Simulation summary

Formula & Symmetry & System & Functional & Remark & Result \\
\hline
Ca$_2$Mg$_6$Y(10$\bar{1}$0) slab & P6/mmm & 7.9 Å thick film & DFT-PBEsol & doubtful & density of states within about 0.2 eV of the Fermi level 1.138 states/eV per atom \\
ScZr$_2$Zn$_6$ & - & (10$\bar{1}$0) slab, ~13 Å thick ({11-20} of the parent hexagonal lattice), outermost Zn replaced by In & DFT-PBEsol & - & work function 4.46 eV \\
InSbTe$_3$ & Pnma & free-standing 2D crystal, number of layers: 2 & r2SCAN+D3(BJ) & - & mean distance to the nearest neighbour 2.797 Å; height between the outermost atoms 12.93 Å; mean spacing of the layers 7.288 Å \\
MoInO$_4$(010) slab & Cmmm & 10.2 Å thick film & GAM & - & largest spin moment on one atom 0.977 μB \\
KSn$_2$I$_5$ & Fmmm & Pb$_{Sn}$, 1/8 substitution & AM05 & doubtful: the cells may differ in a second way, such as a distortion that only some of them made, so their differences needn't come from the stated change & computed widest gap near the Fermi level 1.669 eV; computed gap between filled and empty levels 1.669 eV \\
alpha-GeSe & - & Pt$_{Ge}$, doped with 25% platinum & rVV10 & - & computed gap between filled and empty levels 0.000 eV \\
LaRuIn(10$\bar{1}$0) slab & P$\bar{6}$2m & 19.3 Å thick film & vdW-DF-cx & doubtful: it includes the strain energy of another functional's geometry & surface energy 1.49 J/m² \\
Ag$_5$Ge$_2$O$_6$ & P$\bar{3}$1m & - & DFT-HSE06 & - & density of states within about 0.4 eV of the Fermi level 0.121 states/eV per atom \\